Compound	Space group	System	Theory	Remark	E_surf [J m⁻²]
Fe1 O1 Pd1 Te1(101) surface	P4/nmm	7.0 Å film	r2SCAN	doubtful	0.76